First-principles data

formula	space group	system	functional	remark	result
LaMnNP	P4/nmm, #129	opposite spins on successive (001) layers	GGA-PBEsol	-	density of states within about 0.4 eV of the Fermi energy 0.466 states/eV per atom; maximum spin magnetic moment on a single atom 1.381 μB; E − E$_{FM}$ (FM-initialized reference) 2.87 meV per Mn atom
AsS2	Pa-3	-	MS0	-	density of states within about 0.4 eV of the Fermi energy 0.691 states/eV per atom
RuPd$_{3}$Ir$_{2}$Si$_{3}$	Cm, #8	-	optB88-vdW	-	density of states within about 0.4 eV of the Fermi energy 0.664 states/eV per atom
Cr4MoN3	P63/mmc	-	MS1	not the ground state	density of states within about 0.4 eV of the Fermi energy 0.495 states/eV per atom; spin polarization ratio near the Fermi energy 7.02 %; maximum spin magnetic moment on a single atom 2.710 μB
MnSnS$_{4}$	P2/m, #10	spin polarisation off	MS2	-	density of states within about 0.4 eV of the Fermi energy 0.963 states/eV per atom
Nb6Cr5Ni	Immm	-3.6% uniaxial strain along [001], other dimensions held	HSE	-	density of states within about 0.4 eV of the Fermi energy 0.608 states/eV per atom; energy difference ΔE with respect to the unstrained lattice 19.48 meV per atom; axial stress under uniaxial loading (tensile positive) -12.35 GPa
TaV$_{3}$O$_{8}$	R$\bar{3}$, #148	-	r2SCAN+SOC	-	density of states within about 0.4 eV of the Fermi energy 0.356 states/eV per atom; maximum spin magnetic moment on a single atom 1.399 μB; maximum absolute m$_{orb}$ over all atomic sites 0.027 μB
WAlO$_{4}$	C2/m, #12	-	r²SCAN	-	density of states within about 0.4 eV of the Fermi energy 0.367 states/eV per atom; energy difference ΔE with respect to the P21/c ordered configuration 24.80 meV per atom
U$_{2}$Fe$_{3}$Si	P6$_{3}$/mmc, #194	-	LDA (VWN)	-	density of states within about 0.4 eV of the Fermi energy 1.553 states/eV per atom
Hf5ZrSe8	P1	-0.5% uniaxial strain along [001]	WC	-	density of states within about 0.4 eV of the Fermi energy 0.495 states/eV per atom
Eu4MgZn3Ge4	Imm2	-	GGA-PBEsol	-	density of states within about 0.4 eV of the Fermi energy 2.201 states/eV per atom; spin polarization ratio near the Fermi energy 91.72 %; maximum spin magnetic moment on a single atom 6.786 μB
Ba4CuAgAu2O8	I4/mmm	at 2.5 GPa	r²SCAN	doubtful: the average over energy may be far from the value at the Fermi level itself, and can even change the other way	density of states within about 0.4 eV of the Fermi energy 0.575 states/eV per atom
Co$_{2}$P	Fm$\bar{3}$m, #225	-	GGA-PBEsol	-	density of states within about 0.4 eV of the Fermi energy 0.736 states/eV per atom; polycrystalline shear modulus in the Voigt-Reuss-Hill approximation 120.8 GPa; Young's modulus E in the Hill approximation 311.8 GPa; ω$_{max}$(Γ) of the simulation cell 444.8 cm-1; Voigt-Reuss-Hill Poisson ratio ν$_{VRH}$ 0.290; longitudinal acoustic velocity (polycrystalline average) 7.398 km s⁻¹
Sc$_{4}$Mn$_{4}$PbSi$_{3}$	I4mm, #107	opposite spins on successive (110) layers	r²SCAN	-	density of states within about 0.4 eV of the Fermi energy 0.777 states/eV per atom; maximum spin magnetic moment on a single atom 2.481 μB
KRuO$_{3}$	Pm$\bar{3}$m, #221	-	r²SCAN	-	density of states within about 0.4 eV of the Fermi energy 0.730 states/eV per atom
Ta$_{3}$TiO$_{8}$	I$\bar{4}$2m, #121	-	WC	doubtful: the run may have ended in a false, metastable or unconverged electronic or spin state	density of states within about 0.4 eV of the Fermi energy 0.689 states/eV per atom; spin polarization ratio near the Fermi energy 15.01 %; maximum spin magnetic moment on a single atom 1.146 μB
Ta$_{3}$Nb$_{2}$CrC$_{6}$	P3m1, #156	-	DFT-LDA	-	density of states within about 0.4 eV of the Fermi energy 0.429 states/eV per atom; spin polarization ratio near the Fermi energy 16.96 %; maximum spin magnetic moment on a single atom 1.613 μB
Ti$_{2}$CuAl$_{3}$	P6$_{3}$/mmc, #194	applied [11$\bar{2}$0]–[0001] shear of +1.2%	HSE	-	density of states within about 0.4 eV of the Fermi energy 0.360 states/eV per atom; spin polarization ratio near the Fermi energy -33.98 %; maximum spin magnetic moment on a single atom 0.819 μB
Zr$_{2}$CrMnCo$_{2}$	Cmcm, #63	-	GGA-PBEsol	doubtful	density of states within about 0.4 eV of the Fermi energy 1.200 states/eV per atom; spin polarization ratio near the Fermi energy -6.40 %; maximum spin magnetic moment on a single atom 1.525 μB
Nb$_{4}$WCr$_{3}$N$_{4}$	Amm2, #38	ε_[100] = +1%, uniaxial	GGA-PBEsol	-	density of states within about 0.4 eV of the Fermi energy 0.381 states/eV per atom; energy difference ΔE with respect to the unstrained lattice 1.598 meV per atom; axial stress under uniaxial loading (tensile positive) 4.479 GPa
Cr$_{5}$B$_{3}$	I4/mcm, #140	(001)-plane biaxial strain: -1.5%	HSE	-	density of states within about 0.4 eV of the Fermi energy 0.517 states/eV per atom; energy difference ΔE with respect to the unstrained lattice 8.842 meV per atom; mean biaxial stress (tension positive) -10.87 GPa
RuGe4	P3121	-	r²SCAN	doubtful: the average over energy may be far from the value at the Fermi level itself, and can even change the other way	density of states within about 0.4 eV of the Fermi energy 0.399 states/eV per atom
Ta$_{2}$V$_{2}$Si$_{4}$As$_{3}$P	I4mm, #107	-	r²SCAN	-	density of states within about 0.4 eV of the Fermi energy 0.243 states/eV per atom; polycrystalline shear modulus in the Voigt-Reuss-Hill approximation 109.2 GPa; Young's modulus E in the Hill approximation 268.8 GPa; c$_{11}$ 357.7 GPa; c$_{12}$ 52.34 GPa; c$_{13}$ 78.60 GPa
Co$_{3}$GeSi	Cmcm, #63	FM ordering	GGA-PBEsol	-	density of states within about 0.4 eV of the Fermi energy 0.771 states/eV per atom; spin polarization ratio near the Fermi energy -19.71 %; maximum spin magnetic moment on a single atom 0.586 μB
HfZrPt12In2	I4/mmm	+1.5% biaxial strain in the (110) plane	r²SCAN	-	density of states within about 0.4 eV of the Fermi energy 0.476 states/eV per atom; energy difference ΔE with respect to the unstrained lattice 5.824 meV per atom; mean biaxial stress (tension positive) 3.657 GPa
paramontroseite VO$_{2}$	-	+2% axial strain along [001] at fixed cross-section	DFT-LDA	-	density of states within about 0.4 eV of the Fermi energy 0.612 states/eV per atom; spin polarization ratio near the Fermi energy 67.10 %; maximum spin magnetic moment on a single atom 0.983 μB
CHN$_{5}$Te$_{3}$	Cc, #9	-	GGA-PBEsol	-	density of states within about 0.4 eV of the Fermi energy 0.220 states/eV per atom
TiTa$_{2}$	P6$_{3}$/mmc, #194	-	r²SCAN	-	density of states within about 0.4 eV of the Fermi energy 1.606 states/eV per atom
Sn$_{2}$Si$_{5}$C$_{4}$Ge$_{3}$	R3m, #160	pressurized to 1 GPa	GFN1-xTB (tight binding)	-	density of states within about 0.4 eV of the Fermi energy 0.227 states/eV per atom
BaHg$_{2}$	Imma, #74	-	BEEF-vdW	doubtful	density of states within about 0.4 eV of the Fermi energy 0.760 states/eV per atom
Zn$_{5}$Ir$_{6}$Al	Immm, #71	-	GGA-PBEsol	-	density of states within about 0.4 eV of the Fermi energy 0.726 states/eV per atom
Ti2TaMoC3	P-1	-1% biaxial strain in the (010) plane	r²SCAN	-	density of states within about 0.4 eV of the Fermi energy 0.411 states/eV per atom; energy difference ΔE with respect to the unstrained lattice 3.337 meV per atom; mean biaxial stress (tension positive) -4.677 GPa